Within rev-vdW-DF2, intermetallic Y₂NiRh [Pmma] (1/1 superlattice) is found to have a density of states N(E) averaged over approximately EF ± 0.4 eV of 0.540 states/eV per atom.
intermetallic PtIn₂ [Fm3̄m] was studied in r²SCAN, where its Poisson's ratio (Voigt–Reuss–Hill average) equals 0.366, its polycrystalline longitudinal sound velocity equals 3.726 km s⁻¹, its polycrystalline shear wave velocity equals 1.712 km s⁻¹ and its elastic Debye temperature θD equals 205.2 K.
Bi₂Ag₂Sr₂Se₃S₃ [P1̄] (2/2 superlattice) was studied in r²SCAN, where its V/N equals 26.2 Å3/atom.
RuC2 [Pmmn] was studied in r²SCAN, where its crystal density equals 7.295 g/cm³, its average nearest-neighbor distance equals 1.691 angstrom, its unit-cell edge length a equals 2.547 angstrom, its lattice parameter b equals 4.303 angstrom, its lattice parameter c equals 5.196 angstrom and its average distance between C and its 3 nearest neighbours equals 1.473 angstrom.
intermetallic Co₂PtAl₃ [P4/mmm] was studied in SevenNet-0 (machine-learned potential) (remark: doubtful: it relaxed to a cell whose proportions differ from the given one's by over 8%), where its elastic stiffness coefficient c44 equals 56.32 GPa, its Γ-point frequency of the computational cell's topmost phonon branch equals 327.8 cm-1, its Poisson's ratio (Voigt–Reuss–Hill average) equals 0.396, its polycrystalline longitudinal sound velocity equals 5.207 km s⁻¹, its polycrystalline shear wave velocity equals 2.157 km s⁻¹ and its elastic Debye temperature θD equals 311.4 K.
Ca2SnPbAsP [Pm] (2 + 2 superlattice) was studied in PET-OMAD-S (machine-learned potential), where its Voigt–Reuss–Hill shear modulus equals 23.03 GPa, its E_VRH equals 58.77 GPa, its Poisson's ratio (Voigt–Reuss–Hill average) equals 0.276, its polycrystalline longitudinal sound velocity equals 3.734 km s⁻¹, its polycrystalline shear wave velocity equals 2.078 km s⁻¹ and its elastic Debye temperature θD equals 230.9 K.
CuFe₃Sb₄Te₄ [Pm] was studied in SevenNet-0 (machine-learned potential) (remark: not the ground state; doubtful: it relaxed to a cell whose proportions differ from the given one's by over 8%), where its V/N equals 30.7 Å3/atom.
intermetallic Sc₃Hf [P2₁/m] was studied in r²SCAN, where its E_form equals 0.01 eV/atom.
AuAgCuPt₂Ba [Cccm] (1/1 superlattice) was studied in GGA-PBEsol, where its density of states N(E) averaged over approximately EF ± 0.4 eV equals 0.409 states/eV per atom, its Voigt–Reuss–Hill shear modulus equals 44.19 GPa, its E_VRH equals 117.2 GPa, its Γ-point frequency of the computational cell's topmost phonon branch equals 213.9 cm-1, its Poisson's ratio (Voigt–Reuss–Hill average) equals 0.326 and its polycrystalline longitudinal sound velocity equals 3.659 km s⁻¹.
Within GGA-PBEsol, intermetallic W₂IrRh [Pmma] (1/1 superlattice) is found to have a density of states N(E) averaged over approximately EF ± 0.4 eV of 0.685 states/eV per atom.
Within GW (G0W0 from PBE), the sodium lithium tantalum oxide NaLiTa₂O₆ [R3] (2/2 superlattice) is found to have a calculated band gap of 4.98 eV.
Within GGA-PBEsol, intermetallic Fe₃Co₄Cu [P4/mmm] is found to have a crystal density of 8.908 g/cm³, an average nearest-neighbor distance of 2.406 angstrom, a unit-cell edge length a of 3.942 angstrom, a lattice parameter c of 5.601 angstrom and an average distance between Co and its 12 nearest neighbours of 2.535 angstrom.
intermetallic Co₆NiPt [P4/mmm] (2/2 superlattice) was studied in HSE (remark: doubtful: it includes the strain energy of another functional's geometry), where its E_form equals -0.13 eV/atom.
Within MACE-MPA-0 (machine-learned potential), La2AlFeO6 [R-3m] (2 + 2 superlattice) is found to have a Voigt–Reuss–Hill shear modulus of 99.54 GPa, an E_VRH of 250.5 GPa, a Poisson's ratio (Voigt–Reuss–Hill average) of 0.258, a polycrystalline longitudinal sound velocity of 6.862 km s⁻¹, a polycrystalline shear wave velocity of 3.918 km s⁻¹ and an elastic Debye temperature θD of 571.1 K.
Within r²SCAN, Sn3Pb3SeSTe4 [P1] (2 + 2 superlattice) (remark: doubtful: the gap is so narrow that the bands may be inverted) is found to have an electron effective mass m* of 0.16 m_e.
Within r2SCAN-L, intermetallic ZrCd₆ [Fm3̄m] is found to have a density of states N(E) averaged over approximately EF ± 0.4 eV of 0.807 states/eV per atom.
Within rSCAN, the cobalt zirconium germanide Co₂ZrGe₂ [I4/mmm] is found to have a density of states N(E) averaged over approximately EF ± 0.4 eV of 0.621 states/eV per atom.
intermetallic YHoGa₄ [F4̄3m] (1/1 superlattice) was studied in MACE-MPA-0 (machine-learned potential), where its V/N equals 19.5 Å3/atom.
Within HISS, a two-dimensional structure of VSe₂H (bilayer, 180° twist, Se on top of H) is found to have an E_vac − E_CBM of 4.06 eV.
Within r²SCAN, Ba₂OTe [P4/nmm] is found to have an electron effective mass m* of 0.39 m_e.
BiInTeSe [R3m] (1/1 superlattice) was studied in r²SCAN, where its E_form equals -0.36 eV/atom.
Within MS-B86bl, intermetallic TaRhCoCd [I4̄m2] is found to have an optical reflectivity at a wavelength of 589 nm of 58.32 %, a RI at 589 nm of 3.893, an absorption index k at 589 nm of 3.663, a RI at 193 nm of 1.144 and an absorption index k at 193 nm of 2.158.
Within BEEF-vdW, intermetallic NbMoIr₂Co₄ [Pm] (1/1 superlattice) is found to have a V/N of 13.0 Å3/atom.
Within GGA-PBEsol, intermetallic Sc₃TiNiPt [Pmma] (2/2 superlattice) is found to have an average distance between Pt and its 13 nearest neighbours of 2.949 angstrom.
Within HISS, intermetallic LaYOs₄ [F4̄3m] (1/1 superlattice) is found to have a density of states N(E) averaged over approximately EF ± 0.4 eV of 0.733 states/eV per atom.
Within r²SCAN, intermetallic Y₃PtZn₂ [P4/mmm] is found to have a density of states N(E) averaged over approximately EF ± 0.4 eV of 0.584 states/eV per atom.
Within SG4, AgPtIr₂W₂Mo₂ [Pmm2] (1/1 superlattice) is found to have a density of states N(E) averaged over approximately EF ± 0.4 eV of 0.562 states/eV per atom.
intermetallic NbAu₃Zn₂ [P4/mmm] was studied in GGA-PBEsol, where its density of states N(E) averaged over approximately EF ± 0.4 eV equals 0.422 states/eV per atom.
Within r²SCAN, intermetallic NbVRu₄Zn₂ [P4/mmm] (2/2 superlattice) is found to have an E_form of -0.29 eV/atom.
Within PET-MAD-S 1.6 (machine-learned potential), GeBi₂S₂Te₂ [Imm2] is found to have a V/N of 30.5 Å3/atom.
Within GGA-PBEsol, SnPbCdZnK₄ [Cm] is found to have a V/N of 35.9 Å3/atom.
intermetallic Ru₂CoNi₂Al₃ [R3m] was studied in r²SCAN, where its magnetization M equals 0.37 μB per atom.